| compound | space group | system | theory | remark | result |
|---|---|---|---|---|---|
| amorphous In-Ga-Zn oxide (In:Ga:Zn = 1:1:4) | - | O atom (bonded to 2 In and 1 Zn; 2.56 Å from the defect) at an O vacancy holding one H (charge -1; as H on metal; the missing O was bonded to 1 In, 1 Ga and 1 Zn; nearest metals Ga at 2.0 Å, In at 2.1 Å, Zn at 2.4 Å, In at 3.2 Å and Zn at 3.5 Å) | r²SCAN | not checked against measurements; a learned potential made the glass; it may ionize in a larger cell; metals trap two of the electrons, and in HSE06 such forms are almost never as stable as charge +1; without the cell's charged background, about 0.2 eV higher per unit of positive charge; with the core hole its sign may differ | O 1s BE shift (initial state only) vs. mean O BE of the defect-free film -0.44 eV; initial-state chemical shift of the O 1s XPS binding energy from the same atom's defect-free value 0.04 eV |
| otherwise H-covered Si(110) | - | reaction Br* + H* → HBr(g) (recombinative desorption) at two bonded surface atoms (Si-Br and Si-H), 1.25 nm² cell | RPBE//r²SCAN+rVV10 | r2SCAN+rVV10 missed its lab check on barriers; the saddle may be that of another motion | reaction barrier 2.41 eV; activation energy of the reverse reaction starting from the adsorbed products 0.06 eV; overall reaction barrier, maximum energy rise from any state to a subsequent state, including product desorption 2.45 eV |
| alpha-aluminium oxide | R-3c | substitutional Rh impurity at the Al site (Rh_Al), total magnetization (μB): 2 for q = -2, 1 for q = -3 | DD-r²SCAN | one charge is never the lowest (negative U); a lower electronic state was found; one vibration describes it poorly; such barriers missed their lab check, and real ones can be far lower | classical activation energy for electron capture at charge -2, from the CC diagram 0.62 eV; electron capture barrier from Marcus theory (initial charge state -2) 0.31 eV |
| hafnium mononitride | Fm-3m | vacancy-assisted Ag migration, substitutional on the N site, paired with V_N | RPBE on r²SCAN geometries | not checked against measurements; activation energies built on it missed their lab check | Em (3D) 2.97 eV; maximum saddle-point energy of the dopant-moving jumps, with the lowest dopant–vacancy pair as zero 2.85 eV |
| a-SiOₓ (x = 1.5, Si₄₄O₆₆ model) | - | reaction Si-O + HF → Si-F + H-O of one molecule with one Si-O bond, at one 1.66 Å bond picked for a low transition state, with the attacked Si bonded to 3 O and 1 Si, and the leaving O to 2 Si at an angle of 121° to the bond, with the molecule beside it, before it reacts | r²SCAN+rVV10 | the glass is a bond-switching model | Bader charge on the attacked Si atom 2.24 e; net Bader charge on the departing O -1.63 e; Bader charge on the F atom of the molecule -0.80 e; atoms-in-molecules (AIM) net charge of the transferred hydrogen 0.76 e |
| TaN | Fm-3m | randomly placed Ta vacancies, 2.9 per 100 lattice sites, or 6% of the Ta sites | r²SCAN on PBEsol geometries | the perfect host distorts too | approximate Ta share of the projected DOS at the Fermi level 86 %; approximate N share of the projected DOS at the Fermi level 14 % |
| loss of one H atom from adsorbed H₂O to the Ru(10-15) surface, leaving OH* and H*, at an oxygen precoverage of 8.9 atoms per nm² | - | simulation cell of 1.35 nm² in the surface plane | harmonic transition-state theory on RPBE//rev-vdW-DF2 | the layer rearranges into a higher form than its reference, and a lower one may exist; the search may have missed a lower arrangement of the layer | log10 of the rate constant of the forward reaction in s⁻¹ at 200 °C -1.6; log10 of the rate constant of the forward reaction in s⁻¹ at 300 °C 1.1; log10 of the rate constant of the forward reaction in s⁻¹ at 400 °C 2.9; log10 of the reverse reaction rate per site in s⁻¹ at unit coverages and 300 °C 5.3; log10(reaction probability per collision from the gas) at 300 °C, site blocking by the layer ignored -12.1 |
| gas-phase reaction [Ba(NEt2)2]2 → 2 Ba(NEt2)2 | - | - | a collision-limit estimate on PBE0-D3(BJ) | not checked against measurements | maximum possible log10 k∞ at 200 °C, k∞ in s⁻¹ 0.5; maximum possible log10 k∞ at 300 °C, k∞ in s⁻¹ 4.2; maximum possible log10 k∞ at 400 °C, k∞ in s⁻¹ 6.7 |
| amorphous mixed oxide of indium, gallium and zinc in the atomic proportions 4:2:3 | - | Zn atom (bonded to 4 O; 4.00 Å from the defect) at an O vacancy holding one H (charge -1; as H on metal; the missing O was bonded to 3 In and 1 Zn; nearest metals In at 1.9 Å, In at 2.2 Å, In at 2.2 Å, In at 2.4 Å and Zn at 2.9 Å) | HSE06 on r²SCAN geometries | such values missed their lab check; a learned potential made the glass; it may ionize in a larger cell; metals trap two of the electrons, and in HSE06 such forms are almost never as stable as charge +1; the sign means little, as η is near 1 | ⁶⁷Zn NQCC (C_Q) -18.7 MHz |
| gas-phase reaction ZnCl2 + H2S → ZnCl(SH) + HCl | - | - | ωB97M(2)//PBE0-D3(BJ) | not checked against measurements; the barrier from the reactants' complex may be much higher | single-step enthalpy barrier at 298 K from separated reactants 36.6 kJ mol⁻¹ |
| GaN(10-10), with one OH on each top Ga and one H on each top N | - | surface N atom (bonded to 4 Ga; 2.6 Å below the surface's top heavy atom; one of 6 alike) | r²SCAN+rVV10 | - | minimum N–Ga bond length 1.93 Å; longest N–Ga bond 1.95 Å |
| non-crystalline Al₂O₃ layer over a non-crystalline In₃GaZn₂O₈ underlayer | - | Al atom (bonded to 4 O at 1.77 to 2.04 Å and 1 N at 2.00 Å; bonded to the added N; 0.3 Å into the amorphous In3GaZn2O8 from the interface) at an O vacancy with added NH (charge 0; 1.1 Å into the amorphous In3GaZn2O8 from the interface) in a stack | HSE06 ΔSCF | atoms' shifts narrowly missed their lab check; one small model of the interface; the frozen core made Al's shifts 12% off in test molecules | EB(Al 2p, with defect) − EB(Al 2p, same atom without defect) -0.20 eV |
| clean tungsten (110) surface | - | reaction [C6H5N]H* + HfCp2Me2 → [C6H5N]Hf(C5H5)2Me* + CH4 (HfCp2Me2 = bis(cyclopentadienyl)dimethylhafnium) at a full inhibitor layer of aniline (bound by aniline → C6H6N* + ½ H2; 2.0 per nm²), at a gas pressure of 10 Pa, in a 1.48 nm² simulation cell | transition-state theory on rev-vdW-DF2//r²SCAN+rVV10 | not checked against measurements; with estimated vibrations | log₁₀ of the net reaction rate per surface site (s⁻¹) at 150 °C, side reactions ignored -2.8; log₁₀ of the net reaction rate per surface site (s⁻¹) at 250 °C, side reactions ignored -3.0; log₁₀ of the net reaction rate per surface site (s⁻¹) at 350 °C, side reactions ignored -3.2 |
| Ru_5 cluster on the clean TaC(100) surface | - | lowest-energy isomer identified, without surface reaction | GGA-PBEsol | the same calculation in r2SCAN+rVV10 missed its lab check | Eb/n relative to isolated adatoms (positive = attractive) 0.84 eV; energy to remove one atom from the cluster as an isolated adatom 0.98 eV; energy per atom relative to the bulk metal 1.27 eV; average binding energy per atom of the supported cluster, free-atom reference (positive = bound) 6.50 eV; binding energy relative to separate adsorbed clusters of 3 and 2 atoms (positive if bound) 1.13 eV |
| crystalline InGaZnO₄ (R3m) at a substitutional Sr doping level of 3.1×10²¹/cm³ (Zn-site fraction 25%) | - | crystalline, separate Ga and Zn layers, periodic dopants (q = 0), undoped r2SCAN cell, w/o SOC | HSE06 on r²SCAN geometries | not checked against measurements | scattering potential of the dopant for conduction electrons (product of cell volume and r.m.s. matrix element, wave vector change 1.12 Å⁻¹, 2.69 eV from the band edge) 39 eV Å³ |
| Al₈Mo₃ | C2/m | Mo vacancy defect (Vac_Mo), multiplicity 2, point symmetry C_2h, lattice angle β = 101° | RPBE + dilute-defect thermodynamics | the same calculation in r2SCAN missed its lab check on diffusion in compounds | Arrhenius formation energy at 300 °C at exact stoichiometry 1.58 eV; apparent activation energy of defect formation at 300 °C for a 0.2 at.% Al excess 0.22 eV; apparent activation energy of defect formation at 300 °C for a 0.2 at.% Mo excess 2.74 eV |
| an isolated pair of neutral N and Xe atoms | - | lowest electronic state found, relative to the separate atoms | scalar-relativistic MP2 | not checked against measurements | two-body interaction energy at 0.5 Å separation 790.7 eV; two-body interaction energy at 0.6 Å separation 453.5 eV; two-body interaction energy at 0.7 Å separation 277.0 eV; two-body interaction energy at 0.8 Å separation 177.6 eV; two-body interaction energy at 0.9 Å separation 116.3 eV; two-body interaction energy at 1 Å separation 74.35 eV |
| vacancy left by removing one Si atom from the Lu/Si-terminated (001) surface of CrB-type LuSi | - | without surface reconstruction | RPBE | not checked against measurements; this ideal face wouldn't be stable in equilibrium | effective formation energy with chemical potentials set by the stoichiometric bulk crystal at 300 °C 0.92 eV |
| an O vacancy in amorphous InGaZnO4 (cooled at 270 K/ps) | - | mean over sites | HISS + transition-state theory with r²SCAN prefactors | a learned potential made the glass; not checked against measurements | order of magnitude (log10) of the per-second rate of the vacancy's lowest-barrier move at 100 °C, charge state +2 2.9; order of magnitude (log10) of the per-second rate of the vacancy's lowest-barrier move at 250 °C, charge state +2 5.8; order of magnitude (log10) of the per-second rate of the vacancy's lowest-barrier move at 400 °C, charge state +2 7.3 |
| amorphous mixed oxide of indium, gallium and zinc in the atomic proportions 2:1:1 | - | In atom (bonded to 5 O; to 6 O without the defect; 2.28 Å from the defect) at an O vacancy (charge +2; the missing O was bonded to 1 In, 1 Ga and 1 Zn; nearest metals Ga at 2.1 Å, Zn at 2.1 Å, In at 2.3 Å, In at 3.7 Å and In at 3.8 Å) | r²SCAN | such values missed their lab check, which had only other elements; a learned potential made the glass | ¹¹⁵In nuclear quadrupole coupling constant (C_Q) 334 MHz; quadrupolar asymmetry parameter ηQ 0.78 |
| NO adsorbed on N/Ti-terminated TiN(100) | - | simulation cell of 1.07 nm² in the surface plane | RPBE//rev-vdW-DF2 | not checked against measurements | coverage-averaged adsorption energy at 0.9/nm², per adsorbate, negative when stable -1.25 eV; coverage-averaged adsorption energy at 3.7/nm², per adsorbate, negative when stable -1.17 eV; coverage-averaged adsorption energy at 7.5/nm², per adsorbate, negative when stable -1.07 eV; coverage-averaged adsorption energy at 9.3/nm², per adsorbate, negative when stable -1.05 eV; coverage-averaged adsorption energy at 11.2/nm², per adsorbate, negative when stable -1.04 eV; coverage-averaged adsorption energy at 15.8/nm², per adsorbate, negative when stable -0.63 eV |
| amorphous mixed oxide of indium, gallium and zinc in the atomic proportions 5:1:6 | - | O atom (bonded to 4 Zn; 3.76 Å from the defect) at an O vacancy holding one H (charge +1; as H on metal; the missing O was bonded to 1 In, 1 Ga and 2 Zn; nearest metals Zn at 1.9 Å, In at 2.0 Å, Ga at 2.9 Å, Zn at 3.5 Å and Zn at 3.6 Å) | HSE06 on r²SCAN geometries | such values missed their lab check; a learned potential made the glass; includes a lasting rearrangement of the glass | ¹⁷O quadrupolar coupling constant C_Q -1.99 MHz |
| B-niobia | C2/c | substitutional C impurity at the O site (C_O), 8f position, 2-fold Nb coordination at mean distance 1.94 Å, μi set to the elemental phases | rev-vdW-DF2 with HSE06 band edges | a lower state may be missing; an unsure finite-size correction; not checked against measurements | formation energy (EF = Eg/2) 1.30 eV; defect charge state q (EF at midgap) 6 e |
| conversion of surface-bound cyclo[C(CHCH)CHCHCHCH] to cyclo[C(CHC)CHCHCHCH] by O adatoms, with OH* as co-product, on Mo(110) | - | - | rev-vdW-DF2 | not checked against measurements | ΔE_rxn (species adsorbed separately) 0.86 eV |
| gas-phase reaction BH2(OH) → BH + H2O | - | - | CCSD(T)//PBE0-D3(BJ) | not checked against measurements | enthalpy of activation at 298 K (one step) 470.9 kJ mol⁻¹ |
| quartz-type germanium oxide | - | H-vacancy pair (Hᵢ–Vac_Ge), charge -1, atom: Ge with 4 O at 1.68 to 1.81 Å, 2.9 Å from the defect | r²SCAN | - | ground-state partial charge on germanium from Bader analysis 2.44 e; Ge Bader charge variation ΔQ with respect to the perfect lattice -0.08 e |
| one W atom on free-standing monolayer 1H-WSe2 with a vacancy of one W and all its six Se neighbours | - | - | RPBE on r²SCAN+rVV10 geometries | not checked against measurements; the empty opening is metastable; leaving the opening costs more | through-sheet diffusion barrier from where the atom lands 0.95 eV |
| D513 Ni2Al3(11-20) under a thin melt-quenched TiN layer | - | layer of 44 atoms per nm², mean of 2 samples, 135 Å² surface cell | LAK + Boltzmann transport | the same calculation in r2SCAN missed its lab check on pure metals; a learned potential made the layer; so thin a layer can crystallize, which makes the result depend on the cell | complement of the specularity parameter, 1 - p (0 for specular scattering) 0.834; Δρ·d per surface, thick-film limit, averaged over current directions 26.36 μΩ cm nm; thickness-normalised excess resistivity Δρ·d for one surface of a thick film, current in the [0001] direction 33.23 μΩ cm nm; thickness-normalised excess resistivity Δρ·d for one surface of a thick film, current in the [1-100] direction 19.48 μΩ cm nm |
| SiO₂/Si(001) stack (structure 4) | - | O dangling bond (backed by one Si) (charge -1; 3.1 Å into the amorphous SiO2 from the interface; nearest its centre are O at 0.0 Å, Si at 1.6 Å and Si at 1.8 Å) in a stack | PBEsol on HSE06 geometries | atoms' shifts narrowly missed their lab check; one small model of the interface | change in initial-state O 1s binding energy caused by the defect at one atom 0.0 Å from its centre -1.75 eV; change in initial-state Si 2p binding energy caused by the defect at one atom 1.6 Å from its centre -0.74 eV; change in initial-state Si 2p binding energy caused by the defect at one atom 1.8 Å from its centre -0.85 eV; change in initial-state O 1s binding energy caused by the defect at one atom 2.4 Å from its centre -1.56 eV; change in initial-state O 1s binding energy caused by the defect at one atom 2.5 Å from its centre -1.44 eV; defect-induced O 1s XPS binding energy shift in the initial-state approximation for the one atom of the lower-valued of 2 types located 2.6 Å from the center of the defect -1.34 eV |
| gas-phase DEA reaction ReO₂F₂ + e⁻ → ReOF₂⁻ + O | - | - | r²SCAN-D4//ωB97X-D3(BJ) | not checked against measurements; a ground state's spin is unsure | thermochemical threshold at 0 K 4.52 eV |
| 4H-silicon carbide | - | C-As pair (C_Si–As_Si), 4H polytype, charge +1, C1 symmetry, atom: the defect's C, with 4 C as neighbours | r²SCAN | the defect has a further local mode, which wasn't calculated | highest single-atom vibrational wavenumber with all other atoms frozen 705 cm^-1; middle principal Einstein frequency of the atom with the rest of the lattice held fixed 695 cm^-1; Einstein wavenumber along the softest principal axis (all other atoms fixed) 690 cm^-1 |
| gaseous NbCl2 | - | name: niobium dichloride | PBE0-D3(BJ)//ωB97X-D3(BJ) | the doublet is spin-contaminated, so the true gap may differ much | electronic energy of the S = 1/2 state relative to the S = 3/2 state 0.59 eV |